Simulation summary

[RPBE//rev-vdW-DF2] bond-breaking step RhCl(PF3)2* → Rh(PF3)2* + Cl* on silicon-precovered rhodium (111), 10.2 Si nm⁻², surface cell area 1.57 nm² (remark: an adsorbed state may be short-lived; it may split as it lands; no saddle, as the path falls straight to the products): barrier along the proposed path, relative to the adsorbed reactant = 0.12 eV
[RPBE//rev-vdW-DF2] Si3H8* → SiH3SiHSiH3* + H* step on the Si-terminated IrSi(011) slab (axes b < a < c) (remark: it probably has a faster way to split; no saddle was found on the path; the reactant is unbound in this method, so this means little; the top lies below the separated reactants or products): barrier along the proposed path, relative to the adsorbed reactant = -0.04 eV
[rev-vdW-DF2] Al(C2H5)3I* fragmentation step giving Al(C2H5)2I* + C2H5* on an Al3Sc(111) slab with an Al/Sc mixed termination (remark: this method missed its lab check; no saddle, as the path falls straight to the products): barrier along the proposed path, relative to the adsorbed reactant = 0.42 eV
[RPBE//rev-vdW-DF2] formation of Al(N(CH3)2)* and (Cp)* from Al(N(CH3)2)(Cp)* on RhAl(110) with a terminating layer of Al and Rh atoms (remark: no saddle, and the path may rise further): barrier along the proposed path, relative to the adsorbed reactant = 0.13 eV
[r2SCAN+rVV10//rev-vdW-DF2] Ni(CH3C(O)CC(CH3)O)* → Ni* + CH3C(O)CC(CH3)O* on NiAl(110) (mixed Al/Ni termination) (remark: the same calculation in rev-vdW-DF2 missed its lab check; no saddle was found on the path): barrier along the proposed path, relative to the adsorbed reactant = 0.47 eV
[r2SCAN+rVV10//rev-vdW-DF2] reaction Al(acac)(CH3)2* → Al(acac)(CH3)* + CH3* on Mo(321), acac: acetylacetonate (remark: the same calculation in rev-vdW-DF2 missed its lab check; a stray imaginary mode, so a lower structure may lie near; the barrier may be far too high, as the path may not begin at the reactant's lowest pose; no saddle was found on the path): barrier along the proposed path, relative to the adsorbed reactant = 0.66 eV, peak energy of the proposed reaction pathway with respect to the gaseous reactant = -3.46 eV
[RPBE//rev-vdW-DF2] the reaction AlCpCl* → AlCl* + (Cp)* on Al-terminated RuAl(100) (remark: no saddle, and the path may rise further): barrier along the proposed path, relative to the adsorbed reactant = 0.54 eV
[optB88-vdW//rev-vdW-DF2] elementary step SiHBr2* → SiBr2* + H* on Si-terminated MoSi2(10-11) (hexagonal phase) (remark: the same calculation in rev-vdW-DF2 missed its lab check; the surface itself rearranges; no saddle, as the path falls straight to the products; the top lies below the separated reactants or products): barrier along the proposed path, relative to the adsorbed reactant = -0.06 eV